Computed values

Compound  Space group  System  Method  Result
tungsten diphosphide  Cmc2_1, No. 36  substitutional aluminum impurity at the tungsten site (AlW), 1 out of 12  r2SCAN  substitution energy E_sub 2.00 eV
Ti6CO2  Pnnm  -  PBEsol  Debye characteristic temperature from elastic data 636.9 K